Sn3SeS5 in R3, -2.25% uniaxial strain along [11-20] by rVV10 => strain energy Es 3.831 meV per atom, uniaxial tensile stress (negative in compression) -2.268 GPa